{"formula": "In₂SiF₈", "sg": "C2/m, No. 12", "xc": "r²SCAN+rVV10", "mean electron effective mass [electron masses]": 0.73}
{"formula": "Na₂CaPuSe₄", "sg": "P2/m, No. 10", "xc": "r²SCAN+rVV10", "mean electron effective mass [electron masses]": 31.00}
{"formula": "Sr₂Ti₁₃O₂₂", "sg": "C2, No. 5", "xc": "r²SCAN+U", "mean electron effective mass [electron masses]": 7.90}
{"formula": "LiZnBr3", "sg": "P21/m", "xc": "r²SCAN+rVV10", "mean electron effective mass [electron masses]": 0.39}
{"formula": "Cu₃Ta₇O₁₉", "sg": "P6₃/m, No. 176", "xc": "DFT (r2SCAN)", "mean electron effective mass [electron masses]": 0.75}
{"formula": "C₃₂H₂₈Br₂N₈O₂", "sg": "P1̄, No. 2", "xc": "r²SCAN+rVV10", "mean electron effective mass [electron masses]": 5.10}
{"formula": "LaBi₂O₄F", "sg": "P4/mmm, No. 123", "xc": "DFT (r2SCAN)", "mean electron effective mass [electron masses]": 0.32}
{"formula": "Aurivillius Bi₂NbO₅F", "sg": "Pca2₁, No. 29", "xc": "DFT (r2SCAN)", "mean electron effective mass [electron masses]": 0.68}